Simulation summary

At the GGA-PBE level, Hg3Tb [P63/mmc, hexagonal] shows a volume of 24 Å³/atom.
At the r2SCAN+rVV10 level, Re3NCl6 [P-1, triclinic] shows a formation enthalpy of -0.6 eV/atom.
According to HSE06 hybrid DFT, Ba2P2TeS5 [P-1] has a computed smallest valence-to-conduction band separation at the same k-point of 2.82 eV.
At the r2SCAN meta-GGA level, Ga2Cu4La [I4/mmm, tetragonal] shows a volume of 16 Å³/atom.
At the r2SCAN meta-GGA level, AuHo3O6 [P-1, triclinic] shows a formation enthalpy of -3.0 eV/atom.
At the rev-vdW-DF2 level, Zr2NbMoCl2 [P4mm] shows a net magnetic moment μ of 0.0 μB/atom.
In the lab, TlNO3 (orthorhombic, Pnma) shows a density of 5.55 g/cm³. At the r2SCAN+rVV10 level, thallium mononitrate (TlNO3) [Pnma, orthorhombic] shows a density of 5.94 g/cm^3, an E_compound − E_competing phases of 7 meV atom⁻¹ and a cohesive energy of 3.77 eV/atom.
At the r2SCANh level, GaZn2PN4 [Pc, monoclinic] shows a formation enthalpy of -0.6 eV/atom.
At the a study of an altermagnet's splitting in HSE06 (with r2SCAN's k-mesh correction) level, CrCeO2N [Pnma, orthorhombic] (remark: from a coarse k-mesh) shows a mean AM spin splitting at the HSE06 level of 0.041 eV.
At the r2SCAN with spin-orbit coupling level, SnPdZr [F-43m, cubic] shows a split-off energy Δ_0 at the VBM in r²SCAN of 0.120 eV, a valence-band-edge spin splitting calculated with r²SCAN of 2 meV, a r2SCAN spin splitting at the conduction band minimum of 4 meV, an α_R (CBM, r2SCAN) of 0.20 eV Å and a r²SCAN single-axis weight of the spin polarisation at the bottom of the conduction band of 50 %.
At the r2SCAN meta-GGA level, MgTa2O6 [P42/mnm] shows a G-modulus of 102 GPa and a Young's modulus of elasticity of 259 GPa.
At the the RPA on the volume (on PBEsol's orbitals) level, HgB2S4 [R-3] shows a RPA equilibrium volume of 24.41 Å³/atom.